First-principles data

Task: estimate the HSE06 hybrid DFT result for MgCdCoAs2O8 in P1 ((001) in-plane biaxial strain of +1.6%).
Answer: magnetic moment per atom 0.23 μB per atom